First-principles data

We ran the study of a defect (r²SCAN+rVV10, against HSE06's band edges) on Ge on S's site in Ag2HgGeSe2S2 [C2] and found that its defect's formation energy in mid-gap, under the growth that favours it is 1.09 eV.

We ran the study of a defect (r²SCAN, against HSE06's band edges) on the Beᵢ defect in Y₃InO₆ [R3̄] and found that its defect's formation energy in mid-gap, under the growth that favours it is 1.70 eV and its interstitial's formation energy in mid-gap, from its element is -1.19 eV.

When the Al_C defect in carbon [Fd3̄m] is calculated with the study of a defect (r²SCAN, against HSE06's band edges), the defect's formation energy in mid-gap, under the growth that favours it is 6.79 eV.

We ran the study of a defect (r²SCAN+rVV10, against HSE06's band edges) on the Mgᵢ defect in ordered Sn₀.₅Ge₀.₅Te [Pm] and found that its defect's formation energy in mid-gap, under the growth that favours it is 2.02 eV and its interstitial's formation energy in mid-gap, from its element is 0.10 eV.

We ran the study of a defect (r²SCAN+rVV10, against HSE06's band edges) on the Agᵢ defect in aluminum monosulfide [R3m] and found that its defect's formation energy in mid-gap, under the growth that favours it is 1.24 eV and its interstitial's formation energy in mid-gap, from its element is 1.15 eV.

When the Sᵢ defect in magnesium zirconate [R3c] is calculated with the study of a defect (r²SCAN, against HSE06's band edges), the defect's formation energy in mid-gap, under the growth that favours it is 4.58 eV and the interstitial's formation energy in mid-gap, from its element is 4.58 eV.

We ran the study of a defect (r²SCAN, against HSE06's band edges) on the Feᵢ defect in ordered In₀.₅Al₀.₅N [Pna2₁] and found that its defect's formation energy in mid-gap, under the growth that favours it is 2.95 eV and its interstitial's formation energy in mid-gap, from its element is 2.85 eV.

When the Mgᵢ defect in CdI2-type silicon disulfide is calculated with the study of a defect (r²SCAN+rVV10, against HSE06's band edges), the defect's formation energy in mid-gap, under the growth that favours it is 0.15 eV and the interstitial's formation energy in mid-gap, from its element is -2.58 eV.